compound, symmetry, functional, DOS near EF (about ±0.2 eV) [states/eV per atom]
HfSiP2, "Pm, #6", r2SCAN, 0.030
Ge3Pb6C, R3m, PBEsol, 0.253